Simulation summary

r2SCAN+rVV10 run on AlB2-type tantalum diboride (P6/mmm) finished: energy of formation = -0.7 eV/atom; vs observed: formation enthalpy = -50 kcal/mol (298 K)
r2SCAN+rVV10 run on Li4HgCdSn2S8 (P1) finished: energy of formation = -0.9 eV/atom
DFT-r2SCAN run on Sc15Zr21B4C36 (P4mm) finished: energy of formation = -0.8 eV/atom
DFT-r2SCAN run on Li7Pt2Ag9Sn6 (P3m1) finished: energy of formation = -0.3 eV/atom
DFT-r2SCAN run on Mn2Co3Sb2 (R3m) finished: energy of formation = -0.1 eV/atom
r2SCAN0 run on MgCrO4 (magnesium chromate(VI)) (I-4) finished: energy of formation = -1.9 eV/atom; vs observed: MgCrO4 (phase not stated): formation enthalpy = -318.3 kcal/mol
DFT-r2SCAN run on Y3Ni2RhAs3 (Cmcm) finished: energy of formation = -1.2 eV/atom
r2SCAN+rVV10 run on Na6SeS5 (P-62m) finished: energy of formation = -1.0 eV/atom
HSEsol run on Al5Si18C20PN4 (P1) finished: energy of formation = -0.5 eV/atom
r2SCAN+U+rVV10 run on Cu2V2O7 (copper divanadate) (C2) finished: energy of formation = -1.8 eV/atom
r2SCAN+rVV10 run on GdW3(N3)24 (P3) finished: energy of formation = 0.6 eV/atom
r2SCAN+rVV10 run on K2ZnZrSe4 (Fddd) finished: energy of formation = -1.3 eV/atom